First-principles data

* (2×2)-O_hcp/Ru(0001) at θ_O = 0.25, surface Ru atom (bonded to O and 9 Ru, and to C of the adsorbate; 1.1 Å below the adsorbate-free surface's top heavy atom) beside intact adsorbed hexafluoroacetylacetone (enol), θ = 0.99 nm⁻²: r2SCAN+rVV10 Ru–O bond length 2.05 angstrom, smallest bonded Ru–Ru distance 2.61 angstrom, longest Ru–Ru bond 2.83 angstrom, length of the Ru-C bond to the adsorbed species 2.11 angstrom